First-principles data

With LDA on r²SCAN+rVV10 geometries, we obtain for a free-standing (010) slab of polar orthorhombic (Pca21) Hf0.5Zr0.5O2 with 6 cation layers (polar axis c, Hf and Zr in alternate planes, 2×1 cell, bare, doped with 2 La for Hf and 1 O vacancy per 53 Å² cell, dopants in the second cation layer) (remark: not checked against measurements; includes a move of the O vacancy to the surface) a La solution energy with hexagonal La2O3 as reactant and monoclinic HfO2 as product of -0.065 eV per La and a doping-induced change in the vacuum level difference (dopant-side surface minus opposite surface) of -0.67 eV.
With optB88-vdW//rev-vdW-DF2, we obtain for the reaction Co(acac)3* → Co(CH3C(O)CHC(CH2)O)(acac)2* + H* on Co/Si-terminated CoSi(100) precovered with 5.1 Cl per nm² (1.56 nm² cell, acac: acetylacetonate) (remark: the same calculation in rev-vdW-DF2 missed its lab check on clean surfaces' barriers; it binds differently on the clean surface) a coverage-induced shift of the transition-state energy from its clean-surface value, both relative to the gas phase of 2.31 eV.
Calculations on cyclo[CCCHCH(O)CHCH] adsorbed on Ir(100) with optB88-vdW//rev-vdW-DF2 (remark: the same calculation in rev-vdW-DF2 missed its lab check) yield a ΔEf (vs. H2O(g), CH4(g), H2(g)) of 6.04 eV.
Calculations on the ligand transfer F* + Zn(CH3)2 → CH3* + ZnF(CH3), which hands CH3 to a top Sc atom (originally bonded to 5 F) on 5-fold site on the ScF3(100) surface (1.62 nm² cell) with rev-vdW-DF2//r²SCAN+rVV10 (remark: not checked against measurements) yield an adsorption energy E_ads prior to reaction, with negative values for exothermic adsorption of -0.81 eV and a reaction energy ΔE = E(separated products) − E(separated reactants), lowest-energy surface structure found of 1.81 eV.